Simulation summary

With HSE06 hybrid DFT, we obtain for Al replacing Ga near the interface of an amorphous Al₂O₃ layer on amorphous InGaZnO₄ (2.2 Å into the a-InGaZnO₄ from interface 1) (remark: one site in one model; a metastable level; includes a wider rearrangement of the stack; involves a charge at which the stack's own anions bond to each other; this method missed its lab check) a transition level above valence band of amorphous InGaZnO4 (+2/+1) of 1.88 eV.
With HSE06 on r2SCAN geometries, we obtain for an O atom (bonded to 3 Ga; 3.18 Å from the defect) at an O vacancy (charge 0; the missing O was bonded to 3 Ga; nearest metals Ga at 1.5 Å, Ga at 1.6 Å, Ga at 2.1 Å, Ga at 3.2 Å and Ga at 3.4 Å) in amorphous Ga2O3 (remark: such values missed their lab check; a learned potential made the glass) a quadrupole coupling C_Q of ¹⁷O of 6.95 MHz.
With HSE06 on r2SCAN geometries, we obtain for a Zn atom (bonded to 4 O; 3.05 Å from the defect) at interstitial H (charge +1; as a hydroxyl; nearest metals Zn at 2.4 Å, Zn at 2.4 Å, Zn at 2.5 Å, Zn at 2.8 Å and Zn at 2.8 Å) in amorphous In-Zn oxide (In:Zn = 1:5) (remark: such values missed their lab check; a learned potential made the glass) a quadrupole coupling C_Q of ⁶⁷Zn of 29.6 MHz.
With HSE06-D3(BJ)//r2SCAN+rVV10 with a ωB97M-V cluster correction, we obtain for the etch step Cl2(g) → Cl (held as an anion, near the surface but with no covalent bond to it) + Cl (on the site's neighbour Si), with the surface's Si-Si parted, and Si-H formed (the first reaction of Cl2 near the Si-Si chain bond of (*Si)(*SiH)2SiH) on H-Si(110) surface with each top Si atom singly terminated (in-plane cell area of 1.25 nm²) (remark: not checked against measurements) an adsorption energy before reaction (negative if bound) of -0.12 eV.
Calculations on a Be substitutional neighboring a Sn substitutional (BeC–SnC) in C [Fd3̄m, #227] (charge -1, spin 1/2, about C3v symmetry, nucleus: C with 3 C at 1.52 Å, 1 Be at 1.62 Å and 1 Sn at 2.46 Å, 1.62 Å from the atom with the most spin, mean of 3 alike) with r2SCAN on HSE06 geometries yield a net spin on the atom (in its Voronoi cell) of 0.057 electrons.
With rev-vdW-DF2//r2SCAN+rVV10, we obtain for the reaction O-Sb(OEt)2* + Sb(SiMe3)3 → O-Sb(OEt)(Sb(SiMe3)2)* + SiMe3(OEt) (ligand swap with a co-reactant; following O-H* + Sb(OEt)3 → O-Sb(OEt)2* + EtOH; the grafted Sb is bonded to one O of the surface) on α-cristobalite SiO₂(101) terminated by 4.9 non-geminal single silanol groups per nm² (surface supercell of 1.63 nm²) (remark: not checked against measurements) an adsorption energy before reaction (negative if bound) of -0.78 eV, a reaction energy (from the separated reactants to the separated products) of -0.67 eV, a reaction energy (from the separated reactants to the separated products, at the best site found) of -1.00 eV and a reaction energy (from the separated reactants to the adsorbed products, before desorption) of -0.50 eV.
With HSE06 hybrid DFT, we obtain for La substituting for Hf neighboring Ta substituting for Hf (LaHf–TaHf) in o-HfO₂ [Pca2₁, #29] (charge -3, spin 1/2, about C1 symmetry, nucleus: O with 1 Ta at 2.05 Å, 2 Hf at 2.07 Å and 1 La at 2.57 Å, 2.05 Å from the atom with the most spin) (remark: the electron may be partly the host's own; the sign means little, as η is near 1) a quadrupole coupling eQVzz/h of ¹⁷O of -1.32 MHz and a field-gradient asymmetry η of 0.91.
With r2SCAN meta-GGA, we obtain for an O atom (bonded to 2 In and 1 Ga; 1.56 Å from the defect) at interstitial H (charge -1; as a hydroxyl; nearest metals Ga at 2.7 Å, Ga at 2.7 Å, In at 2.8 Å, In at 2.8 Å and Ga at 3.2 Å) in amorphous In-Ga mixed oxide with a molar In-to-Ga ratio of 3:1 (remark: such values missed their lab check; a learned potential made the glass; metals trap two of the electrons, and in HSE06 such forms are almost never as stable as charge +1; includes a lasting rearrangement of the glass) a quadrupole coupling C_Q of ¹⁷O of 4.64 MHz and a field-gradient asymmetry η of 0.44.
With rev-vdW-DF2, we obtain for AlH(CH3) adsorbed on Al-terminated RuAl(100) precovered with 1.9 tmm per nm² (1.07 nm² cell, tmm: trimethylenemethane) a shortest bond from adsorbate Al to surface Al of 2.56 Å, a shortest bond from adsorbate Al to surface Ru of 2.59 Å, a shortest bond from adsorbate H to surface Al of 1.75 Å, a Al-C bond length within the adsorbate of 1.98 Å, a C-H bond length within the adsorbate of 1.10 Å and a Al-H bond length within the adsorbate of 1.75 Å.
Calculations on a single Pd atom adsorbed at the B step edge (triangular microfacet) of Ag(111) with transition-state theory on RPBE with r2SCAN+rVV10's prefactor (remark: the same calculation in r2SCAN+rVV10 missed its lab check on barriers) yield a rate per path of hopping along the step's foot (25 °C) of 4.1e+06 s⁻¹, a rate per path of hopping along the step's foot (100 °C) of 5.6e+07 s⁻¹, a rate per path of hopping along the step's foot (250 °C) of 1.1e+09 s⁻¹ and a rate per path of hopping along the step's foot (400 °C) of 5.9e+09 s⁻¹.
With r2SCAN on HSE06 geometries, we obtain for N on O's site next to Si on Al's site in θ-Al2O3 [C2/m] (charge +1, spin 1/2, on the Al site with 4 O at a mean 1.77 Å and the O site with 3 Al at a mean 1.79 Å, about C1 symmetry, nucleus: N with 1 Si at 1.72 Å and 2 Al at 1.86 to 1.97 Å, part of the defect and with the most spin) (remark: in a test radical the isotropic part was over 25% off the all-electron value) an isotropic ¹⁴N hyperfine coupling a of 50.6 MHz and an axial ¹⁴N hyperfine coupling b (A∥ = a + 2b) of 39.5 MHz.
With HSE06 on r2SCAN geometries, we obtain for an O atom (bonded to 2 Ga and 1 Zn at 1.85 to 1.97 Å) in amorphous 1:2:1 indium-gallium-zinc oxide (defect-free, melt-quenched sample 6) (remark: such values missed their lab check; a learned potential made the glass) a quadrupole coupling C_Q of ¹⁷O of 5.70 MHz.
Calculations on K substituting for Mg (KMg) in MgAl₂O₄ spinel with DD-RSH-CAM (remark: a further charge may be stable; this method missed its lab check) yield a highest stable charge of 3 e and a lowest stable charge of -1 e.
Calculations on an adatom of N on free-standing monolayer 1T-PtS2 with rev-vdW-DF2 (remark: the same atoms are lower as another defect; not checked against measurements) yield a binding energy of the free neutral atom to the sheet (positive if bound) of 2.69 eV.
With r2SCAN+rVV10 on rev-vdW-DF2 geometries, we obtain for an ordered monolayer of the carboxylic acid C7HF5O2 (R-COOH → RCOO* + ½ H2, R = pentafluorophenyl) on (110) face of bare tantalum (3.26 × 10¹⁴ molecules/cm², 2 per cell) (remark: not checked against measurements; a carboxylate has bent over, and binds through its carbon too) a reaction energy per molecule (from the uncoated surface and the gas, negative if favourable) of -4.53 eV.
Calculations on an isolated S atom on free-standing 1L h-BN with a hexagonal six-atom pore whose 6 rim atoms are each bonded to one H (activated complex for permeation) with HSE06-D3(BJ) on r2SCAN+rVV10 geometries (remark: bonds of the sheet break open) yield a calculated gap between the filled and empty levels at Γ (in a periodic sheet of 72 atoms) of 3.60 eV.
Calculations on gaseous W(CO)(PH3) (name: carbonyl(phosphine)tungsten) with binary-encounter-Bethe (BEB) theory on G0W0 levels//ωB97X-D3(BJ) (remark: not checked against measurements) yield a peak total electron-impact ionization cross section of 17.2 Å² and an electron energy at the peak of the ionization cross section of 62 eV.
With r2SCAN+rVV10, we obtain for the band of the bend of OH bonded to Hf and two La (the higher in wavenumber of 2 such; one mode per cell) at the reacting site after the step O-H* + O-HfCl3* → (O)2HfCl2* + HCl (earlier: HfCl4 binds at O-H and loses Cl as HCl) on hydroxylated hexagonal La2O3(0001), with 10.0 OH per nm² (1.2 nm² cell) (remark: such values missed their lab check in r2SCAN+rVV10; one of several forms of this termination; the product may have lower forms) a harmonic wavenumber of 706 cm-1 and a harmonic wavenumber with D in place of H of 523 cm-1.
Calculations on an O atom (neighbours Ga at 1.95 Å (which has 5 O), In at 2.11 Å (6 O), In at 2.22 Å (6 O), In at 2.26 Å (6 O); 2.74 Å from the defect) at interstitial H (charge -1; as H on metal; nearest metals In at 1.9 Å, In at 1.9 Å, Ga at 2.6 Å, In at 3.2 Å and Ga at 3.3 Å) in amorphous In-Ga mixed oxide with a molar In-to-Ga ratio of 2:1 with r2SCAN ΔSCF (remark: not checked against measurements; a learned potential made the glass; usually not the lowest form at this charge; includes a lasting rearrangement of the glass; without the cell's charged background, about 0.2 eV higher per unit of positive charge) yield a core-level O 1s binding-energy shift (relative to its element's mean in the defect-free film) of -0.65 eV.
With HSE06 on r2SCAN geometries, we obtain for a Zn atom (neighbours O at 1.81, 1.84 and 2.04 Å; nearest metal Zn at 2.79 Å; 2.12 Å from the defect) at an O vacancy (charge +2; the missing O was bonded to 1 Ga and 3 Zn; nearest metals Zn at 2.1 Å, Zn at 2.3 Å, Zn at 2.5 Å, Ga at 3.1 Å and Zn at 3.3 Å) in amorphous Ga-Zn mixed oxide with a molar Ga-to-Zn ratio of 1:2 (remark: such values missed their lab check; a learned potential made the glass; includes a lasting rearrangement of the glass; the sign means little, as η is near 1) a quadrupole coupling C_Q of ⁶⁷Zn of 50.9 MHz and a field-gradient asymmetry η of 0.92.
Calculations on the elementary step CH₃CH(CH₃)CH₃* + * → CH₃C(CH₃)CH₃* + H* on NiAl(100) with Al termination with harmonic transition-state theory on optB88-vdW//rev-vdW-DF2 (remark: the same calculation in rev-vdW-DF2 missed its lab check on barriers) yield a log10 of the forward rate constant in s⁻¹ (200 °C) of 0.1, a log10 of the forward rate constant in s⁻¹ (300 °C) of 2.2, a log10 of the forward rate constant in s⁻¹ (400 °C) of 3.7, a log10 of the backward rate constant in s⁻¹ (300 °C, per site at unit coverages) of -1.9 and a log10 of the reaction probability per collision from the gas (300 °C) of -9.2.
With r2SCAN meta-GGA, we obtain for an In atom (neighbours O at 2.05, 2.07, 2.09, 2.18 and 2.42 Å; nearest metal In at 3.17 Å; 3.77 Å from the defect) at interstitial H (charge +1; as a hydroxyl; nearest metals In at 2.8 Å, Zn at 2.8 Å, In at 2.9 Å, Ga at 3.4 Å and In at 3.7 Å) in amorphous 10:1:1 indium-gallium-zinc oxide (remark: such values missed their lab check, which had only other elements; a learned potential made the glass; includes a lasting rearrangement of the glass) a quadrupole coupling C_Q of ¹¹⁵In of -154 MHz and a field-gradient asymmetry η of 0.88.
With TASK on r2SCAN geometries, we obtain for Si₃Ge:Pb (P-4m2, [Pb] = 7.5×10²⁰ cm⁻³, 6.25% of Ge sites) (chemically ordered alloy, periodic neutral impurities, r2SCAN lattice of the undoped host, spin-orbit coupling neglected) (remark: not checked against measurements) a band velocity relative to the undoped band's (corrected for the array's band folding, conduction band, at the level that one electron per dopant would reach) of 1, a spectral weight kept by the unfolded band (conduction band, at the level that one electron per dopant would reach) of 98 %, a share of the band on Pb (conduction band, at the level that one electron per dopant would reach) of 2.3 % and a share of the band on the replaced atom before doping (conduction band, at the level that one electron per dopant would reach) of 1.6 %.
With a collision-limit estimate on ωB97M-V//PBE0-D3(BJ), we obtain for the gas-phase reaction Ru(CO)4(PF3) → Ru(CO)4 + PF3 (remark: not checked against measurements) a log10 of an upper bound on the high-pressure rate constant in s⁻¹ (200 °C) of 3.2, a log10 of an upper bound on the high-pressure rate constant in s⁻¹ (300 °C) of 6.0 and a log10 of an upper bound on the high-pressure rate constant in s⁻¹ (400 °C) of 7.9.